RPBE predicts that vacancy-trapped sulfur in Co in Fm-3m (FM, S coordinated by 12 Co) (remark: it has a very soft mode at the vacancy, so its vibrations are rough) has a S vibrational energy ħω (lowest of three modes, frozen host lattice) of 5 meV, an energy quantum of the second-highest of the three localised sulfur vibrations with the host held fixed of 5 meV and an energy of the highest of the three local vibrational modes of S in a frozen host lattice of 5 meV.
r2SCAN predicts that interstitial S in Pt in Fm-3m (another low site, S next to 6 Pt, 1.97 Å from the nearest ideal Pt site) (remark: run without spin, though r2SCAN would give the crystal moments) has a S vibrational energy ħω (lowest of three modes, frozen host lattice) of 51 meV, an energy quantum of the second-highest of the three localised sulfur vibrations with the host held fixed of 51 meV and an energy of the highest of the three local vibrational modes of S in a frozen host lattice of 51 meV.